First-principles data

* RhSi2 (Fm-3m): HSE03 N(E) within ~0.4 eV of EF 0.256 states/eV per atom
* MnCo3Se4 (P-43m): PBEsol+SOC (remark: doubtful) N(E) within ~0.4 eV of EF 1.071 states/eV per atom, largest atomic spin magnetic moment 2.650 μ_B, max. abs. orbital moment on a single atom 0.170 μ_B
* ZrTi4NbN6 (P3m1): GGA-PBEsol N(E) within ~0.4 eV of EF 0.412 states/eV per atom, arithmetic mean of the Voigt and Reuss shear moduli 178.5 GPa, Young's modulus E in the Hill approximation 446.2 GPa, elastic modulus C11 511.6 GPa, elastic modulus C12 162.4 GPa, elastic modulus C13 209.1 GPa
* Ag8BC3 (Pm-3m): GGA-PBEsol N(E) within ~0.4 eV of EF 0.504 states/eV per atom, highest phonon frequency at q = 0 for the cell used in the calculation 312.8 cm-1
* FeTi (R-3m): r²SCAN N(E) within ~0.4 eV of EF 0.288 states/eV per atom, arithmetic mean of the Voigt and Reuss shear moduli 114.4 GPa, Young's modulus E in the Hill approximation 289.6 GPa, highest phonon frequency at q = 0 for the cell used in the calculation 297.4 cm-1, isotropic Poisson ratio (VRH) 0.265, vL (polycrystal) 7.266 km/s
* CrAu5 (Pmmm): r²SCAN N(E) within ~0.4 eV of EF 0.312 states/eV per atom, largest atomic spin magnetic moment 3.956 μ_B
* AgSbSn (Pmc21): r²SCAN N(E) within ~0.4 eV of EF 0.384 states/eV per atom, Drude plasma energy ħω_p averaged over directions 6.486 eV, orientation-averaged ρλ product 12.86 10⁻¹⁶ Ω m²
* Ag4BC (P4/mmm): GGA-PBEsol N(E) within ~0.4 eV of EF 0.467 states/eV per atom